Calculations on the sublimation 1/2 Nb2(C3H9NSi)2(NMe2)6(s) → NbC9H27N4Si(g) (C3H9NSi has SMILES C[Si](C)(C)[N-2]) (molecular crystal, space group P-1, 6 formula units per primitive cell, hypothetical packing copied from the Ta analogue) with r2SCAN-D4//rev-vdW-DF2 (remark: the same calculation in rev-vdW-DF2 missed its lab check on differences between like compounds) yield a static sublimation energy without vibrational contributions of 110.0 kJ mol⁻¹ and a ΔH_sub(298 K) estimated as ΔE_static − 2RT of 105.1 kJ mol⁻¹.